First-principles data

At the r²SCAN + spin-orbit coupling level, C$_{14}$H$_{17}$ClO$_3$S in P2$_1$, No. 4 shows a magnitude of the valence-band spin splitting of 0.00 meV and a conduction-electron spin splitting of 0.00 meV.
At the r²SCAN level, RhZn$_2$ in Cmcm, No. 63 shows a plasma frequency of 5.17 eV, an rms band velocity at the Fermi level of 8.05 ×10⁵ m/s, a ρλ of 15.2 ×10⁻¹⁶ Ω m², a lowest Drude plasma frequency of 4.17 eV, a largest principal plasma frequency of 6.61 eV and a figure of merit ρλ along the optimal transport axis of 9.62 ×10⁻¹⁶ Ω m².